| compound | method | remark | result |
|---|---|---|---|
| a-Zr0.6Y0.4O1.8 | r2SCAN+rVV10 | a learned potential made the glass; this method failed its lab check; its conductivities tend to be low | thermal conductivity (Allen-Feldman, 600 K) 1.13 W/m-K |
| a-La0.79Zr0.21O1.6 | r2SCAN+rVV10 | a learned potential made the glass; this method failed its lab check; its conductivities tend to be low | thermal conductivity (Allen-Feldman, 600 K) 0.817 W/m-K |
| amorphous Sn73In27 oxide | r2SCAN+rVV10 | a learned potential made the glass; this method failed its lab check; its conductivities tend to be low | thermal conductivity (Allen-Feldman, 600 K) 0.951 W/m-K |
| a-Si0.58Al0.32B0.1O1.79 | r2SCAN+rVV10 | a learned potential made the glass; this method failed its lab check; its conductivities tend to be low | thermal conductivity (Allen-Feldman, 100 K) 0.447 W/m-K; thermal conductivity (Allen-Feldman, 150 K) 0.631 W/m-K; thermal conductivity (Allen-Feldman, 200 K) 0.762 W/m-K; thermal conductivity (Allen-Feldman, 250 K) 0.858 W/m-K; thermal conductivity (Allen-Feldman, 400 K) 1.03 W/m-K; thermal conductivity (Allen-Feldman, 500 K) 1.09 W/m-K |
| a-Ta0.52Ba0.19Ti0.17Ge0.12O2.07 | r2SCAN+rVV10 | a learned potential made the glass; this method failed its lab check; its conductivities tend to be low | thermal conductivity (Allen-Feldman, 600 K) 0.707 W/m-K |
| a-Ge0.49Te0.28Se0.23 | r2SCAN+rVV10 | a learned potential made the glass; this method failed its lab check; its conductivities tend to be low | thermal conductivity (Allen-Feldman, 100 K) 0.166 W/m-K; thermal conductivity (Allen-Feldman, 150 K) 0.176 W/m-K; thermal conductivity (Allen-Feldman, 200 K) 0.180 W/m-K; thermal conductivity (Allen-Feldman, 250 K) 0.182 W/m-K; thermal conductivity (Allen-Feldman, 400 K) 0.184 W/m-K; thermal conductivity (Allen-Feldman, 500 K) 0.184 W/m-K |
| amorphous Sb20Ge14Se50Te16 | r2SCAN+rVV10 | a learned potential made the glass; this method failed its lab check; its conductivities tend to be low | thermal conductivity (Allen-Feldman, 600 K) 0.139 W/m-K |
| a-Sn0.62Al0.38O1.81 | r2SCAN+rVV10 | a learned potential made the glass; this method failed its lab check; its conductivities tend to be low | thermal conductivity (Allen-Feldman, 600 K) 1.04 W/m-K |
| a-Si–S (50 at.% Si and 50 at.% S) | r2SCAN+rVV10 | a learned potential made the glass; this method failed its lab check; its conductivities tend to be low | thermal conductivity (Allen-Feldman, 100 K) 0.227 W/m-K; thermal conductivity (Allen-Feldman, 150 K) 0.276 W/m-K; thermal conductivity (Allen-Feldman, 200 K) 0.304 W/m-K; thermal conductivity (Allen-Feldman, 250 K) 0.322 W/m-K; thermal conductivity (Allen-Feldman, 400 K) 0.347 W/m-K; thermal conductivity (Allen-Feldman, 500 K) 0.353 W/m-K |
| a-In0.59Zn0.41O1.3 | r2SCAN+rVV10 | a learned potential made the glass; this method failed its lab check; its conductivities tend to be low | thermal conductivity (Allen-Feldman, 600 K) 0.870 W/m-K |
| a-Ta0.75La0.25O2.25 | r2SCAN+rVV10 | a learned potential made the glass; this method failed its lab check; its conductivities tend to be low | thermal conductivity (Allen-Feldman, 600 K) 0.807 W/m-K |
| a-Hf0.71Ti0.29O2 | r2SCAN+rVV10 | a learned potential made the glass; this method failed its lab check; its conductivities tend to be low | thermal conductivity (Allen-Feldman, 600 K) 1.03 W/m-K |
| amorphous Bi63Al24Zn13 oxide | r2SCAN+rVV10 | a learned potential made the glass; this method failed its lab check; its conductivities tend to be low | thermal conductivity (Allen-Feldman, 600 K) 0.584 W/m-K |
| amorphous silicon aluminum strontium oxynitride (Al/(Si+Al+Sr) = 0.33, Sr/(Si+Al+Sr) = 0.09, N/(N+O) = 0.27) | r2SCAN+rVV10 | a learned potential made the glass; this method failed its lab check; its conductivities tend to be low | thermal conductivity (Allen-Feldman, 600 K) 1.27 W/m-K |
| a-As–Sb–Se (20 at.% As, 20 at.% Sb and 60 at.% Se) | r2SCAN+rVV10 | a learned potential made the glass; this method failed its lab check; its conductivities tend to be low | thermal conductivity (Allen-Feldman, 600 K) 0.162 W/m-K |
| amorphous Si78Zr22 oxide | r2SCAN+rVV10 | a learned potential made the glass; this method failed its lab check; its conductivities tend to be low | thermal conductivity (Allen-Feldman, 100 K) 0.397 W/m-K; thermal conductivity (Allen-Feldman, 150 K) 0.535 W/m-K; thermal conductivity (Allen-Feldman, 200 K) 0.630 W/m-K; thermal conductivity (Allen-Feldman, 250 K) 0.698 W/m-K; thermal conductivity (Allen-Feldman, 400 K) 0.824 W/m-K; thermal conductivity (Allen-Feldman, 500 K) 0.871 W/m-K |
| amorphous silicon magnesium oxynitride (Mg/(Si+Mg) = 0.16, N/(N+O) = 0.69) | r2SCAN+rVV10 | a learned potential made the glass; this method failed its lab check; its conductivities tend to be low | thermal conductivity (Allen-Feldman, 600 K) 1.57 W/m-K |
| a-Hf0.5Lu0.5O1.75 | r2SCAN+rVV10 | a learned potential made the glass; this method failed its lab check; its conductivities tend to be low | thermal conductivity (Allen-Feldman, 100 K) 0.391 W/m-K; thermal conductivity (Allen-Feldman, 150 K) 0.525 W/m-K; thermal conductivity (Allen-Feldman, 200 K) 0.625 W/m-K; thermal conductivity (Allen-Feldman, 250 K) 0.697 W/m-K; thermal conductivity (Allen-Feldman, 400 K) 0.810 W/m-K; thermal conductivity (Allen-Feldman, 500 K) 0.844 W/m-K |
| a-Sn0.05Ge0.19Se0.76 | r2SCAN+rVV10 | a learned potential made the glass; this method failed its lab check; its conductivities tend to be low | thermal conductivity (Allen-Feldman, 600 K) 0.136 W/m-K |
| amorphous Ta54Si25Zr21 oxide | r2SCAN+rVV10 | a learned potential made the glass; this method failed its lab check; its conductivities tend to be low | thermal conductivity (Allen-Feldman, 600 K) 0.804 W/m-K |
| a-Si–C (73 at.% Si and 27 at.% C, mass density 2.199 g cm⁻³) | r2SCAN+rVV10 | a learned potential made the glass; this method failed its lab check; its conductivities tend to be low | thermal conductivity (Allen-Feldman, 100 K) 0.346 W/m-K; thermal conductivity (Allen-Feldman, 150 K) 0.489 W/m-K; thermal conductivity (Allen-Feldman, 200 K) 0.575 W/m-K; thermal conductivity (Allen-Feldman, 250 K) 0.629 W/m-K; thermal conductivity (Allen-Feldman, 400 K) 0.702 W/m-K; thermal conductivity (Allen-Feldman, 500 K) 0.722 W/m-K |
| a-Zn0.74Si0.14In0.12O1.2 | r2SCAN+rVV10 | a learned potential made the glass; this method failed its lab check; its conductivities tend to be low | thermal conductivity (Allen-Feldman, 600 K) 0.791 W/m-K |
| a-H-C-B-N (27 at.% C, 20 at.% B and 18 at.% N, balance H, mass density 2.820 g cm⁻³) | r2SCAN+rVV10 | a learned potential made the glass; the glass is under strong stress; this method failed its lab check; its conductivities tend to be low | thermal conductivity (Allen-Feldman, 100 K) 0.455 W/m-K; thermal conductivity (Allen-Feldman, 150 K) 0.842 W/m-K; thermal conductivity (Allen-Feldman, 200 K) 1.21 W/m-K; thermal conductivity (Allen-Feldman, 250 K) 1.53 W/m-K; thermal conductivity (Allen-Feldman, 400 K) 2.22 W/m-K; thermal conductivity (Allen-Feldman, 500 K) 2.50 W/m-K |
| a-La0.57Hf0.43O1.715 | r2SCAN+rVV10 | a learned potential made the glass; this method failed its lab check; its conductivities tend to be low | thermal conductivity (Allen-Feldman, 600 K) 0.847 W/m-K |
| a-Al0.68Ti0.2Si0.12O1.66 | r2SCAN+rVV10 | a learned potential made the glass; this method failed its lab check; its conductivities tend to be low | thermal conductivity (Allen-Feldman, 600 K) 1.63 W/m-K |
| amorphous As12Te50S38 | r2SCAN+rVV10 | a learned potential made the glass; this method failed its lab check; its conductivities tend to be low | thermal conductivity (Allen-Feldman, 100 K) 0.129 W/m-K; thermal conductivity (Allen-Feldman, 150 K) 0.135 W/m-K; thermal conductivity (Allen-Feldman, 200 K) 0.138 W/m-K; thermal conductivity (Allen-Feldman, 250 K) 0.139 W/m-K; thermal conductivity (Allen-Feldman, 400 K) 0.140 W/m-K; thermal conductivity (Allen-Feldman, 500 K) 0.141 W/m-K |
| a-Hf0.93Pb0.07O1.93 | r2SCAN+rVV10 | a learned potential made the glass; this method failed its lab check; its conductivities tend to be low | thermal conductivity (Allen-Feldman, 100 K) 0.398 W/m-K; thermal conductivity (Allen-Feldman, 150 K) 0.548 W/m-K; thermal conductivity (Allen-Feldman, 200 K) 0.664 W/m-K; thermal conductivity (Allen-Feldman, 250 K) 0.748 W/m-K; thermal conductivity (Allen-Feldman, 400 K) 0.885 W/m-K; thermal conductivity (Allen-Feldman, 500 K) 0.927 W/m-K |
| amorphous Ge21In15Te64 | r2SCAN+rVV10 | a learned potential made the glass; this method failed its lab check; its conductivities tend to be low | thermal conductivity (Allen-Feldman, 600 K) 0.139 W/m-K |
| a-Ba0.5Hf0.27Ta0.23O1.615 | r2SCAN+rVV10 | a learned potential made the glass; this method failed its lab check; its conductivities tend to be low | thermal conductivity (Allen-Feldman, 100 K) 0.301 W/m-K; thermal conductivity (Allen-Feldman, 150 K) 0.374 W/m-K; thermal conductivity (Allen-Feldman, 200 K) 0.426 W/m-K; thermal conductivity (Allen-Feldman, 250 K) 0.463 W/m-K; thermal conductivity (Allen-Feldman, 400 K) 0.522 W/m-K; thermal conductivity (Allen-Feldman, 500 K) 0.540 W/m-K |
| a-Zn0.52In0.33Si0.15O1.315 | r2SCAN+rVV10 | a learned potential made the glass; this method failed its lab check; its conductivities tend to be low | thermal conductivity (Allen-Feldman, 100 K) 0.426 W/m-K; thermal conductivity (Allen-Feldman, 150 K) 0.544 W/m-K; thermal conductivity (Allen-Feldman, 200 K) 0.620 W/m-K; thermal conductivity (Allen-Feldman, 250 K) 0.672 W/m-K; thermal conductivity (Allen-Feldman, 400 K) 0.750 W/m-K; thermal conductivity (Allen-Feldman, 500 K) 0.774 W/m-K |
| a-Ge0.38As0.31Se0.31 | r2SCAN+rVV10 | a learned potential made the glass; this method failed its lab check; its conductivities tend to be low | thermal conductivity (Allen-Feldman, 100 K) 0.181 W/m-K; thermal conductivity (Allen-Feldman, 150 K) 0.195 W/m-K; thermal conductivity (Allen-Feldman, 200 K) 0.201 W/m-K; thermal conductivity (Allen-Feldman, 250 K) 0.204 W/m-K; thermal conductivity (Allen-Feldman, 400 K) 0.208 W/m-K; thermal conductivity (Allen-Feldman, 500 K) 0.208 W/m-K |
| a-Ge0.33Se0.37S0.3 | r2SCAN+rVV10 | a learned potential made the glass; this method failed its lab check; its conductivities tend to be low | thermal conductivity (Allen-Feldman, 100 K) 0.140 W/m-K; thermal conductivity (Allen-Feldman, 150 K) 0.153 W/m-K; thermal conductivity (Allen-Feldman, 200 K) 0.159 W/m-K; thermal conductivity (Allen-Feldman, 250 K) 0.163 W/m-K; thermal conductivity (Allen-Feldman, 400 K) 0.167 W/m-K; thermal conductivity (Allen-Feldman, 500 K) 0.168 W/m-K |